First-principles data

We ran HSE on a pair made of a C-on-Si antisite and the C self-interstitial in 4H-carborundum [No. 186] (4H polytype, charge -1, spin 1/2, on the quasi-cubic site of Si, about Cs symmetry, nucleus: Si with 4 C at 1.88 Å, 2.72 Å from the atom with the most spin, mean of 2 alike) and found that its net unpaired spin inside the atomic Voronoi polyhedron is 0.030 electrons, its s-orbital spin population in the atom's PAW sphere is 0.007 electrons, its p contribution to the site's PAW-sphere spin magnetisation is 0.009 electrons and its d-orbital spin population in the atom's PAW sphere is 0.004 electrons. We ran r2SCAN+rVV10 on a supported 4-atom Sb cluster on hydroxylated m-HfO2(-111) bearing 2.3 terminal and 2.3 bridging OH groups per square nanometre (lowest-energy flat-lying configuration) (remark: the flat form isn't level) and found that its closest Sb···Sb contact within the cluster is 2.75 Å, its nearest-neighbor distance to a surface O atom is 2.22 Å, its cluster net charge from Bader analysis is 0.15 e, its cluster net spin magnetic moment from Hirshfeld analysis is 0.0 Bohr magnetons and its cluster–support adhesion energy, E_adh (gas-phase cluster fixed in the adsorbed geometry as reference, positive for binding) is 1.92 eV. We ran HSE06 on r2SCAN geometries on an O atom (bonded to 3 Zn at 1.91 to 2.00 Å) in amorphous InZnO_x (In/Zn = 1/2) (sample 4, generated by quenching, no defect introduced) (remark: such values missed their lab check; a learned potential made the glass) and found that its ¹⁷O quadrupole coupling constant (C_Q) is 2.05 MHz. When an O atom (bonded to 1 In, 1 Ga and 2 Zn; 2.83 Å from the defect) at an O vacancy (charge 0; the missing O was bonded to 1 In, 1 Ga and 2 Zn; nearest metals In at 1.7 Å, Zn at 1.9 Å, Zn at 2.2 Å, Ga at 2.6 Å and In at 3.6 Å) in amorphous In-Ga-Zn oxide (In:Ga:Zn = 3:2:1) is calculated with LAK on r2SCAN geometries (remark: such values missed their lab check; a learned potential made the glass; includes a lasting rearrangement of the glass), the ¹⁷O quadrupole coupling constant (C_Q) is -4.19 MHz.